Computed values

Within PET-MAD-S 1.6 (machine-learned potential), In2GaAlSb4 [Pmm2, #25] is found to have a softest optical mode frequency at q = 0 (negative if unstable) of 44.68 cm^-1.
Within PBE, Cu2NiAl [F-43m, #216] is found to have a softest optical mode frequency at q = 0 (negative if unstable) of 164.0 cm^-1.
Within MACE-MPA-0 (machine-learned potential), Mo6NiSe8 [R-3, #148] is found to have a softest optical mode frequency at q = 0 (negative if unstable) of -100.1 cm^-1.
Within PBE, Cd2ZnS3 [Imm2, #44] is found to have a softest optical mode frequency at q = 0 (negative if unstable) of 55.39 cm^-1.